First-principles data

formula & space group & system & theory & d$_{min}$(Br-Ta) [Å] & d$_{min}$(Br-N) [Å] & distance from Br to the nearest ideal Ta lattice site (vacant) [Å] & jump length of Br [Å] \\
\hline
Ta$_2$N (ditantalum nitride) & P$\bar{3}$1m & migration of the bromine interstitial, highest-lying saddle configuration for diffusion in 3D, bromine neighboured by 5 Ta and 3 N, host tantalum dislodged from lattice sites & r2SCAN & 2.35 & 2.39 & 1.73 & 3.63 \\